First-principles data

Q: What does DFT (r2SCAN) give for Ti5MoSb2 (P-4m2) (remark: doubtful)?
A: The resistivity ρ at 300 K is 138.1 uOhm cm.

Task: estimate the HISS result for In3Rh2 (P-3m1, no. 164) (-2.4% uniaxial strain along [0001]).
Answer: lowest Γ-point phonon frequency excluding acoustic modes (imaginary reported as negative) 105.2 cm⁻¹

Q: What does hybrid DFT (HSE06) give for GaInZrSc (P4mm, no. 99)?
A: The computed band-gap energy is 0.00 eV.

Q: What does DFT (LDA) give for KIBr2 (R-3m, no. 166) (remark: without LO-TO splitting)?
A: The top zone-centre optical mode is 171 cm⁻¹.

Task: estimate the TM result for vacancy-ordered double perovskite TiCs2Br6.
Answer: V/N 33.0 Å3/atom

Q: What does DFT (r2SCAN) give for Cu3Ti (Fm-3m, no. 225) (on the lattice of VCu3) (remark: without LO-TO splitting)?
A: The top zone-centre optical mode is 300 cm⁻¹.

Task: estimate the hybrid DFT (HSE06) result for ZnCdMgO3 (Cm, no. 8).
Answer: computed minimum direct band gap 2.410 eV

Task: estimate the DFT (PBEsol) result for RhBaCl6 (R-3m, no. 166).
Answer: computed band-gap energy 0.00 eV